Simulation summary

Tl2TiBr2F4 in I4/mmm, No. 139 / r²SCAN shifted to the HSE06 gap / optical absorption edge at 1 μm⁻¹ (direct transitions only): 3.50 eV / computed energy difference ΔE (absorption onset minus band gap): 0.23 eV / optical absorption edge at 10 μm⁻¹ (direct transitions only): 3.87 eV / direct absorption coefficient at 589 nm: 0.00 per μm / maximum theoretical PV efficiency for a 0.5-micrometer-thick absorber (direct absorption only): 1.3 %